Calculations on orthorhombic BaMn2O3 in Immm with r²SCAN+U yield a C44 of 64.6 GPa, a C55 of 38.0 GPa and a C66 of 66.6 GPa.